rev-vdW-DF2 predicts that an ordered monolayer of the silanetriol C6H7F9O3Si (O-H* + R-Si(OH)3 → O-Si(OH)2R* + H2O, R = 1H,1H,2H,2H-perfluorohexyl) on OH-terminated α-quartz SiO$_2$(0001) with 9.7 geminal OH groups per nm² (remark: not checked against measurements; the silanes aren't cross-linked; a small difference, which magnifies errors) has a differential reaction energy per molecule from 2.44 to 3.25 molecules/nm² (negative = favorable) of -0.4 eV.

r²SCAN gives S at the coincidence-site interface joining Mo(110) to TiN(001) (solute coverage 1 atom per 0.84 nm², 12:10 coincidence cell, 26.2° rotation, TiN strained -1.9% and -4.1%) (remark: not checked against measurements; an idealized interface, with no sites tried inside the TiN; the fracture surfaces are metastable) a free-surface segregation energy of a solute from a substitutional site in bulk Mo to the TiN fracture surface (negative if bound) of -2.52 eV.

r2SCAN+rVV10 gives a full inhibitor layer of butyltrihydroxysilane (bound by Si(nBu)(OH)3 → SiC4H11O3* + ½ H2) on bare Cu(111) surface (5.4 molecules per nm² in a 1.48 nm² surface cell) (remark: some protons have moved) a fractional surface coverage by the molecules' van der Waals spheres of 1, a largest opening diameter of 0.0 Å and an average adsorbate height above the surface (to the top atom of each molecule) of 8.9 Å.

PBE0-D3(BJ)//ωB97X-D3(BJ) gives the gas-phase dissociative electron attachment e⁻ + SnMe2 → SnMe + CH3⁻ (remark: not checked against measurements) a 0 K thermochemical limit for the reaction of 2.37 eV.

r²SCAN gives a Se atom occupying a C lattice site in 4H-silicon carbide in P6$_3$mc, #186 (global-minimum configuration found for each charge state) (remark: not checked against measurements) a lowest principal elastic dipole moment at charge 0 (positive sign: defect expands the lattice) of 19.0 eV, a median of the three elastic dipole tensor eigenvalues for the defect with charge 0 (positive when the crystal tends to expand) of 20.0 eV and a maximum eigenvalue of the elastic dipole tensor P$_{ij}$ for q = 0 (positive = expansive) of 24.4 eV.

r²SCAN gives GaAs (space group F-43m) doped with 3.4×10²⁰ cm⁻³ C occupying 1.56% of the As sublattice (periodic neutral impurities, r2SCAN lattice of the undoped host) (remark: not checked against measurements) a computed strain-induced band-gap shift (dopant lattice strain only) of 0.075 eV.

r2SCAN on r2SCAN+rVV10 geometries predicts that V-doped 2H-MoSe$_2$ (P63/mmc) with 3.12% of Mo sites substituted (5.0×10²⁰ cm⁻³) (neutral dopants periodically arranged in the layered bulk, cell fixed to the undoped r2SCAN+rVV10 one, spin-orbit interaction omitted) (remark: not checked against measurements) has an energy of the conduction valley at 0.25 of the way from K to H relative to the band edge (undoped host) of 0.179 eV, a change on doping in the energy of the conduction valley at 0.25 of the way from K to H relative to the band edge of -0.017 eV, a depth of the valence valley at K below the valence band edge (undoped host) of 0.323 eV and a change on doping in the depth of the valence valley at K below the valence band edge of -0.059 eV.

LAK on r2SCAN geometries gives an In atom (bonded to 4 O; to 5 O without the defect; 2.77 Å from the defect) at interstitial H (charge -1; as H on metal; nearest metals In at 1.8 Å, In at 2.2 Å, Ga at 2.6 Å, In at 2.8 Å and In at 3.4 Å) in amorphous mixed oxide of indium, gallium and zinc in the atomic proportions 3:1:1 (remark: such values missed their lab check, which had only other elements; a learned potential made the glass; usually not the lowest form at this charge; includes a lasting rearrangement of the glass) a ¹¹⁵In NMR quadrupolar coupling parameter C_Q of 156 MHz.

r2SCAN+rVV10 with HSE06 band edges + a polaron self-interaction correction predicts that an Al atom occupying a Ge lattice site in cristobalite-like germanium diselenide in I$\bar{4}$2d, #122 (under the most favourable growth conditions for the dopant, Δμ_Al = -2.48 eV and Δμ_Ge = -0.9 eV relative to the elemental phases) (remark: not checked against measurements) has a defect formation energy at the valence band maximum (q = 0) of 0.86 eV.

r²SCAN predicts that H on P's site in zinc-blende GaP in F-43m (charge +2, H relaxed off the site) has a minimum hydrogen–gallium separation within the combined coordination environment of H and its starting site of 1.64 Å and a H–Ga distance for the 2nd to 4th nearest Ga atoms among the neighbors of H and of its initial site of 3.07 Å.

transition-state theory on CCSD(T)//PBE0-D3(BJ) with Lindemann falloff gives the gas-phase reaction Al(iPr-amd)Cl2 → Al(CH3)Cl2 + CH3CH(CH3)NCNCH(CH3)CH3 (iPr-amd: N,N'-diisopropylacetamidinate) (remark: the same calculation in ωB97M-V missed its lab check on main-group rates; the saddle lies below the separated products; a bond opens before this saddle, over an unknown barrier) a log10(k$_{max}$ / s⁻¹) at 300 °C in 100 Pa N$_2$, with k$_{max}$ an upper bound on the rate constant of -9.8.

HSE06 predicts that a Cd atom occupying an Al lattice site in wurtzite aluminum nitride (remark: the host's gap may be too narrow; not checked against measurements) has a (0/+1) level relative to the valence band maximum of 0.37 eV, a (0/+1) level's depth below the conduction band minimum of 5.22 eV, a (-1/0) level relative to the valence band maximum of 0.98 eV and a (-1/0) level's depth below the conduction band minimum of 4.62 eV.

r2SCAN on HSE06 geometries predicts that Ni on Hf's site in monoclinic HfO2 in P21/c (charge +1, spin 1/2, about C1 symmetry, nucleus: O with 3 Hf at 2.04 to 2.17 Å, 2.79 Å from the atom with the most spin) (remark: a lower, rearranged state exists; the ground state is unsure; in a test radical the isotropic part was over 25% off the all-electron value) has an isotropic part of the ¹⁷O hyperfine tensor of -9.17 MHz and an anisotropic part b of the ¹⁷O hyperfine interaction (A∥ = a$_{iso}$ + 2b) of -8.06 MHz.

r2SCAN+rVV10 gives rutile TiO2 with 2 Zr for Ti in 8 formula units (one quasi-random cell, stress-free, space group P1) (remark: not checked against measurements) an O contribution to the valence band maximum of 0.98, a CBM Ti fraction of 0.91 and a CBM O fraction of 0.06.

harmonic transition-state theory on optB88-vdW//rev-vdW-DF2 gives Mo(NH)Cl$_4$* decomposition to Mo(NH)Cl$_3$* + Cl* over Mo/N-terminated β-Mo$_2$N(001) (remark: the same calculation in rev-vdW-DF2 missed its lab check on barriers) a log10 of the rate constant of the forward reaction in s⁻¹ at 200 °C of 11.0, a log10 of the rate constant of the forward reaction in s⁻¹ at 300 °C of 11.3 and a log10 of the rate constant of the forward reaction in s⁻¹ at 400 °C of 11.6.

LAK on r2SCAN geometries predicts that a Zn atom (bonded to 4 O; 2.47 Å from the defect) at interstitial H (charge -1; as H on metal; nearest metals Zn at 1.7 Å, Zn at 1.7 Å, Zn at 2.5 Å, Zn at 2.7 Å and Zn at 2.8 Å) in indium zinc oxide (amorphous, 1 In per 3 Zn) (remark: such values missed their lab check; a learned potential made the glass; usually not the lowest form at this charge) has a ⁶⁷Zn C_Q of -26.0 MHz.